DFT results

[rev-vdW-DF2] Cd4HgTe5 (space group I-4m2), (100) surface, 9.2 Å film: IP = 5.24 eV
[DFT-HSE06] (010) ordered Hg0.5Zn0.5S surface (space group Pna2_1), d_slab = 11.9 Å: IP = 6.48 eV
[DFT (LDA)] (001) β-OsP4 surface, d_slab = 18.7 Å: IP = 5.36 eV
[DFT-r2SCAN] (001) TiSnS4 surface (space group P2_1/c), d_slab = 6.1 Å (remark: doubtful: the cells may differ in a second way, such as a distortion that only some of them made, so their differences needn't come from the stated change): IP = 5.66 eV